| compound | case | theory | remark | result |
|---|---|---|---|---|
| amorphous SiO₂ film surface with an areal OH density of 4.1/nm² | reaction O-H* + RuCpEt(CO)2 → O-RuEt(CO)2* + CpH (RuCpEt(CO)2 = dicarbonyl(cyclopentadienyl)(ethyl)ruthenium) at a full inhibitor layer of acetic acid (bound by AcOH + OH* → C2H3O2* + H2O; 3.4 per nm²), less one molecule per cell,, cell footprint 1.45 nm², gas pressure set to 10 Pa | transition-state theory on optB88-vdW//r2SCAN+rVV10 | not checked against measurements; one patch of a glass that a learned potential made; the slab has a lower form; with estimated vibrations | log10 of the net turnover frequency in s⁻¹ at 150 °C, neglecting competing reactions -7.1; log10 of the net turnover frequency in s⁻¹ at 250 °C, neglecting competing reactions -5.9; log10 of the net turnover frequency in s⁻¹ at 350 °C, neglecting competing reactions -5.1 |
| amorphous HfO₂ film surface with an areal OH density of 6.7/nm² | reaction O-[C3H9Si]* + Hf(NO3)4 → O-Hf(NO3)3* + [C3H9Si]NO3 at a full inhibitor layer of (dimethylamino)trimethylsilane (bound by SiMe3(NMe2) + H* → SiC3H9* + C2H7N; 2.5 per nm²), cell footprint 1.19 nm², gas pressure set to 10 Pa | transition-state theory on r2SCAN+rVV10 | not checked against measurements; one patch of a glass that a learned potential made; with estimated vibrations | log10(A / s⁻¹) for the reaction from the adsorbed state at 250 °C 10.1; lg(k/s⁻¹) for the reaction starting from the adsorbed state, 250 °C -8.0 |
| TiN(111) with a full monolayer of O at the next-layer N lattice sites and 1/3 ML H bonded to O | (benzene)(1,3-cyclohexadiene)ruthenium adsorbed, cell footprint 0.93 nm², gas pressure set to 10 Pa | transition-state theory on optB88-vdW//r2SCAN+rVV10 | not checked against measurements | log10(equilibrium coverage) of the molecularly adsorbed species at 250 °C, as a fraction of sites and with reactions neglected -4.4 |
| wurtzite CoO(0001) with 5.7 bridging OH per nm² (a model of native cobalt oxide) | tricarbonyl(trimethylenemethane)ruthenium adsorbed on a full inhibitor layer of ethanol (bound by EtOH + OH* → C2H5O* + H2O; 5.7 per nm²), less one molecule per cell,, 1.40 nm² supercell | optB88-vdW//r2SCAN+rVV10 | not checked against measurements; this method nearly closes the oxide's gap | molecular E_ads, negative for exothermic adsorption -0.49 eV |
| bare NiSi(010), in the setting Pnma, whose b is the shortest axis | reaction MoO2Cl2 → MoOCl2* + O* at a full inhibitor layer of butanethiol (bound by BuSH → C4H9S* + H*; 4.4 per nm²), less one molecule per cell,, 1.13 nm² cell | optB88-vdW//r2SCAN+rVV10 | not checked against measurements; the reference layer relaxed to a lower form; the slab has a lower form | reaction energy to the adsorbed products, relative to the separated reactants -2.07 eV |
| bare (111) face of platinum | HfCl4 adsorbed on a full inhibitor layer of butanal (bound by butanal → C4H7O* + ½ H2; 5.4 per nm²), 1.67 nm² supercell | transition-state theory on optB88-vdW//r2SCAN+rVV10 | not checked against measurements; the adsorbed precursor has a lower state, perhaps behind a barrier; the reference layer relaxed to a lower form; with estimated vibrations | log10 of the first-order rate constant for molecular desorption in s⁻¹ at 150 °C 11.8; log10 of the first-order rate constant for molecular desorption in s⁻¹ at 250 °C 12.7 |
| native oxide of tungsten, modeled as amorphous WO₃ with 4.1 OH per nm² | reaction O-H* + Ru(EtCp)(dmpd) → O-Ru(EtCp)* + Hdmpd (Ru(EtCp)(dmpd) = (2,4-dimethylpentadienyl)(ethylcyclopentadienyl)ruthenium), 1.46 nm² supercell | rev-vdW-DF2//r2SCAN+rVV10 | r2SCAN+rVV10 missed its lab check on barriers; a lower path may exist; one patch of a glass that a learned potential made; the saddle may be that of another motion | reaction barrier from the adsorbed state 0.23 eV; ETS relative to the separated reactants -0.68 eV; greatest barrier out of a local minimum on the reaction path 0.38 eV |
| Mo(110) surface covered by half a monolayer of oxygen on triply coordinated sites in a (2×1) pattern | reaction MoO2Cl2 → MoOCl2* + O* at a full inhibitor layer of aniline (bound by aniline → C6H6N* + ½ H2; 3.9 per nm²), 1.82 nm² supercell | optB88-vdW//r2SCAN+rVV10 | not checked against measurements | reaction energy to the adsorbed products, relative to the separated reactants -0.10 eV |